{"compound": "RuF₅* → RuF₄* + F* on Ru(0001) precovered with 11.8 Si/nm²", "system": "1.02 nm² cell", "method": "optB88-vdW//rev-vdW-DF2", "remark": "the same calculation in rev-vdW-DF2 missed its lab check on clean surfaces' barriers; the layer has a lower arrangement that the search missed; an earlier saddle may be higher; a reactant or product has no intact minimum; further bonds break past the saddle; it binds differently on the clean surface", "coverage-induced shift of the transition-state energy from its clean-surface value, both relative to the gas phase [eV]": -0.48}
{"compound": "reaction Co(acac)3* → Co(CH3C(O)CHC(CH2)O)(acac)2* + H* on Si-terminated CoSi2(111) precovered with 2.0 acac per nm²", "system": "1.49 nm² cell, acac: acetylacetonate", "method": "optB88-vdW//rev-vdW-DF2", "remark": "the same calculation in rev-vdW-DF2 missed its lab check on clean surfaces' barriers; it binds differently on the clean surface", "coverage-induced shift of the transition-state energy from its clean-surface value, both relative to the gas phase [eV]": 0.07}
{"compound": "reaction SiH3N(CH3)2* → SiH2N(CH3)2* + H* on Si-terminated tetragonal MoSi2(112) precovered with 3.6 (Cp) per nm²", "system": "1.65 nm² cell", "method": "optB88-vdW//rev-vdW-DF2", "remark": "the same calculation in rev-vdW-DF2 missed its lab check on clean surfaces' barriers; the layer rearranges into a higher form than its reference, and a lower one may exist; the search may have missed a lower arrangement of the layer; it binds differently on the clean surface; the clean surface's cell may differ in width", "coverage-induced shift of the transition-state energy from its clean-surface value, both relative to the gas phase [eV]": 1.51}
{"compound": "reaction Ni(dmap)2* → Ni(dmap)* + dmap* on Ni/Si-terminated NiSi(111) precovered with 3.9 I per nm²", "system": "1.54 nm² cell, dmap: 1-dimethylamino-2-propoxide", "method": "RPBE//rev-vdW-DF2", "remark": "the clean surface was searched harder than the layer", "coverage-induced shift of the transition-state energy from its clean-surface value, both relative to the gas phase [eV]": 1.79}
{"compound": "reaction Rh(acac)(cod)* → Rh(cod)* + acac* on Rh(111) precovered with 11.4 Al per nm²", "system": "1.57 nm² cell, acac: acetylacetonate, cod: 1,5-cyclooctadiene", "method": "optB88-vdW//rev-vdW-DF2", "remark": "the same calculation in rev-vdW-DF2 missed its lab check on clean surfaces' barriers; the layer has a lower arrangement that the search missed; the search may have missed a lower arrangement of the layer; it binds differently on the clean surface; the clean surface's value is doubtful", "coverage-induced shift of the transition-state energy from its clean-surface value, both relative to the gas phase [eV]": -1.98}
{"compound": "the reaction Ru(C6H6)(chd)* → Ru(chd)* + C6H6* on Al-terminated RuAl(100) precovered with 22.3 Ru per nm²", "system": "1.61 nm² cell, chd: 1,3-cyclohexadiene", "method": "rev-vdW-DF2", "remark": "this method missed its lab check on clean surfaces' barriers; the saddle has no imaginary mode on a rigid slab; the program warned about an electronic state; the search may have missed a lower arrangement of the layer; an earlier saddle may be higher; it binds differently on the clean surface; the clean surface's value is doubtful", "coverage-induced shift of the transition-state energy from its clean-surface value, both relative to the gas phase [eV]": -7.60}
{"compound": "the reaction Ir(EtCp)(chd)* → Ir(chd)* + (EtCp)* on Ir(111) precovered with 5.6 CO per nm²", "system": "1.61 nm² cell, chd: 1,3-cyclohexadiene", "method": "rev-vdW-DF2", "remark": "this method missed its lab check on clean surfaces' barriers; DFT didn't follow the whole path; the saddle is mainly another motion than the bond's breaking; the clean surface's value is doubtful", "coverage-induced shift of the transition-state energy from its clean-surface value, both relative to the gas phase [eV]": 0.22}
{"compound": "reaction MoCp2Cl2* + O* → MoCpCl2* + cyclo[CH(O)CHCHCHCH]* on Mo(110) precovered with 9.1 O per nm²", "system": "1.75 nm² cell", "method": "RPBE//rev-vdW-DF2", "remark": "the barrier may be far too high, as the path may not begin at the reactant's lowest pose; the clean surface was searched harder than the layer; only an estimate, as no saddle converged; it binds differently on the clean surface; the clean surface's cell may differ in width; the clean surface's value is doubtful", "coverage-induced shift of the transition-state energy from its clean-surface value, both relative to the gas phase [eV]": 2.05}
{"compound": "the reaction MoCl4* → MoCl3* + Cl* on Si-terminated Mo3Si(110) precovered with 7.4 CH3 per nm²", "system": "1.35 nm² cell", "method": "optB88-vdW//rev-vdW-DF2", "remark": "the same calculation in rev-vdW-DF2 missed its lab check on clean surfaces' barriers; the layer has a lower arrangement that the search missed; the layer rearranges into a higher form than its reference, and a lower one may exist; it binds differently on the clean surface", "coverage-induced shift of the transition-state energy from its clean-surface value, both relative to the gas phase [eV]": 4.02}
{"compound": "the reaction Ni(CH2CHCH2)2* → Ni(CH2CHCH2)(CH2CCH2)* + H* on Si-terminated NiSi2(111) precovered with 5.2 CH2CHCH2 per nm²", "system": "1.15 nm² cell", "method": "rev-vdW-DF2", "remark": "this method missed its lab check on clean surfaces' barriers; the layer has a lower arrangement that the search missed; the surface itself rearranges; the search may have missed a lower arrangement of the layer; it binds differently on the clean surface", "coverage-induced shift of the transition-state energy from its clean-surface value, both relative to the gas phase [eV]": 3.43}
{"compound": "reaction SiH3N(CH3)2* → N(CH3)2* + SiH3* on Si-terminated PtSi(011) (axes b < a < c) precovered with 3.8 N(CH3)2 per nm²", "system": "1.58 nm² cell", "method": "r2SCAN+rVV10//rev-vdW-DF2", "remark": "the same calculation in rev-vdW-DF2 missed its lab check on clean surfaces' barriers; it binds differently on the clean surface", "coverage-induced shift of the transition-state energy from its clean-surface value, both relative to the gas phase [eV]": 0.88}
{"compound": "reaction Cu(hfac)(cod)* → Cu(cyclo[CCH2CH2CHCHCH2CH2CH])(hfac)* + H* on Al-terminated θ-CuAl2(001) precovered with 21.9 Cu per nm²", "system": "1.83 nm² cell, cod: 1,5-cyclooctadiene, hfac: hexafluoroacetylacetonate", "method": "optB88-vdW//rev-vdW-DF2", "remark": "the same calculation in rev-vdW-DF2 missed its lab check on clean surfaces' barriers; the surface itself rearranges; counts from the reactant's rearranged layer; the layer is metastable; the clean surface was searched harder than the layer; it binds differently on the clean surface", "coverage-induced shift of the transition-state energy from its clean-surface value, both relative to the gas phase [eV]": 0.59}
{"compound": "the reaction H2* → 2 H* on Si-terminated TaSi2(10-12) precovered with 11.8 Si per nm²", "system": "1.53 nm² cell", "method": "optB88-vdW//rev-vdW-DF2", "remark": "the same calculation in rev-vdW-DF2 missed its lab check on clean surfaces' barriers; the clean surface's value is doubtful; it binds differently on the clean surface", "coverage-induced shift of the transition-state energy from its clean-surface value, both relative to the gas phase [eV]": 0.05}
{"compound": "WCl₆_ads + H_ads → WCl₅_ads + HCl_ads on the Si-terminated tetragonal WSi₂(112) surface pre-covered by 7.2 hydrogen atoms per square nanometre", "system": "1.24 nm² cell", "method": "RPBE//rev-vdW-DF2", "remark": "the layer rearranges into a higher form than its reference, and a lower one may exist; the clean surface's value is doubtful", "coverage-induced shift of the transition-state energy from its clean-surface value, both relative to the gas phase [eV]": 1.59}
{"compound": "surface reaction SiH₃Cl* → SiH₂Cl* + H* over MnP-structured RhSi(011), Si-terminated, axes b < a < c, with a preadsorbed F density of 10.1 per nm²", "system": "1.58 nm² cell", "method": "optB88-vdW//rev-vdW-DF2", "remark": "the same calculation in rev-vdW-DF2 missed its lab check on clean surfaces' barriers; the layer has a lower arrangement that the search missed; the saddle has no imaginary mode on a rigid slab; the surface itself rearranges; counts from the reactant's rearranged layer; may include a further rebuilding of the surface; the saddle is mainly another motion than the bond's breaking; it binds differently on the clean surface", "coverage-induced shift of the transition-state energy from its clean-surface value, both relative to the gas phase [eV]": -0.12}
{"compound": "surface reaction SiH₂Cl₂* → SiHCl₂* + H* over IrSi(011), Si-terminated, axes b < a < c, with a preadsorbed F density of 10.2 per nm²", "system": "1.57 nm² cell", "method": "r2SCAN+rVV10//rev-vdW-DF2", "remark": "the same calculation in rev-vdW-DF2 missed its lab check on clean surfaces' barriers; the layer has a lower arrangement that the search missed; the surface itself rearranges; counts from the reactant's rearranged layer; the search may have missed a lower arrangement of the layer; may include a further rebuilding of the surface; it binds differently on the clean surface", "coverage-induced shift of the transition-state energy from its clean-surface value, both relative to the gas phase [eV]": 0.72}
{"compound": "Al(CH₃)₂Cl* → Al(CH₃)Cl* + CH₃* step on a mixed Al/Co-terminated CoAl(110) slab carrying 6.6 co-adsorbed Cl per nm²", "system": "0.91 nm² cell", "method": "RPBE//rev-vdW-DF2", "remark": "may include the slab's own magnetism; the program warned about an electronic state; the layer rearranges into a higher form than its reference, and a lower one may exist; it binds differently on the clean surface", "coverage-induced shift of the transition-state energy from its clean-surface value, both relative to the gas phase [eV]": 1.80}
{"compound": "the reaction Ti(CH3)Cl3* → Ti(CH2)Cl3* + H* on Si-terminated C54-TiSi2(111) precovered with 10.3 Cl per nm²", "system": "1.36 nm² cell", "method": "optB88-vdW//rev-vdW-DF2", "remark": "the same calculation in rev-vdW-DF2 missed its lab check on clean surfaces' barriers; the layer has a lower arrangement that the search missed; the surface itself rearranges; counts from the reactant's rearranged layer; the top may be too high, as its layer is in a higher form than the reactant's; may include a further rebuilding of the surface; the clean surface was searched harder than the layer; it binds differently on the clean surface", "coverage-induced shift of the transition-state energy from its clean-surface value, both relative to the gas phase [eV]": 1.32}
{"compound": "reaction Al(C2H5)3* → Al(C2H5)2* + C2H5* on Al-terminated γ-TiAl(110) precovered with 2.9 CH3CH(CH3)O per nm²", "system": "1.37 nm² cell", "method": "optB88-vdW//rev-vdW-DF2", "remark": "the same calculation in rev-vdW-DF2 missed its lab check on clean surfaces' barriers; the saddle has no imaginary mode on a rigid slab; it binds differently on the clean surface", "coverage-induced shift of the transition-state energy from its clean-surface value, both relative to the gas phase [eV]": 0.04}
{"compound": "Si₂Cl₆* → SiCl₂SiCl₃* + Cl* on a CoSi(100) slab (Co/Si-terminated) with a preadsorbed EtCp coverage of 1.9 nm⁻²", "system": "1.56 nm² cell", "method": "optB88-vdW//rev-vdW-DF2", "remark": "the same calculation in rev-vdW-DF2 missed its lab check on clean surfaces' barriers; the clean surface's cell may differ in width", "coverage-induced shift of the transition-state energy from its clean-surface value, both relative to the gas phase [eV]": 0.03}
{"compound": "TaF₅(ads) → TaF₄(ads) + F(ads) on Al₃Ta(110) (Al termination, H precoverage 17.2 nm⁻²)", "system": "1.4 nm² cell", "method": "optB88-vdW//rev-vdW-DF2", "remark": "the same calculation in rev-vdW-DF2 missed its lab check on clean surfaces' barriers; the surface itself rearranges; the search may have missed a lower arrangement of the layer; may include a further rebuilding of the surface; it binds differently on the clean surface", "coverage-induced shift of the transition-state energy from its clean-surface value, both relative to the gas phase [eV]": 1.40}